Calculations on Cu12SnSi5O18 [P1] with B3LYP yield a calculated E$_{gap}$ of 2.38 eV.
With r²SCAN, we obtain for Cu$_2$Nb$_3$O$_{10}$ [Pbcn] a calculated E$_{gap}$ of 0.00 eV.